YSc2Se4 [Cmcm]; r²SCAN; states at the Fermi level per eV per atom of its element (Y 4d) 0.37; states at the Fermi level per eV per atom of its element (Sc 3d) 1.25; states at the Fermi level per eV per atom of its element (Se 4p) 0.056
Ca2Rh3AlSi4 [P-4m2]; r²SCAN; states at the Fermi level per eV per atom of its element (Ca 3d) 0.37; states at the Fermi level per eV per atom of its element (Rh 4d) 0.59; states at the Fermi level per eV per atom of its element (Al 3p) 0.18; states at the Fermi level per eV per atom of its element (Si 3p) 0.46